DFT results

Al2IrNiCo2Fe2 [No. 115], 193Ir Mössbauer effect
functional: DFT-r2SCAN
Ir Mössbauer ΔEQ: -0.54 mm/s
Vzz at the Ir nucleus: -3.53 ×10²¹ V/m²
EFG asymmetry parameter η at the Ir site: 0.00

Bi2Ir2Y7 [No. 44], 193Ir Mössbauer effect
functional: DFT-r2SCAN
Ir Mössbauer ΔEQ: -4.10 mm/s
Vzz at the Ir nucleus: -23.4 ×10²¹ V/m²
EFG asymmetry parameter η at the Ir site: 0.94

Fe3NiIr2 [Cmmm], 193Ir Mössbauer spectrum
functional: DFT-r2SCAN
Ir Mössbauer ΔEQ: 1.18 mm/s
Vzz at the Ir nucleus: 7.62 ×10²¹ V/m²
EFG asymmetry parameter η at the Ir site: 0.09

IrRhCo2 [No. 99], 193Ir Mössbauer effect
functional: DFT-r2SCAN
Ir Mössbauer ΔEQ: 0.71 mm/s
Vzz at the Ir nucleus: 4.58 ×10²¹ V/m²
EFG asymmetry parameter η at the Ir site: 0.00